We ran r2SCAN+rVV10 on pristine rutile SnO₂(110) after substitution of 2 Br for each of 2.3 O/nm² (1.29 nm² cell) (remark: sensitive to the slab's thickness) and found that its number of back bonds broken in the simulation cell is 0.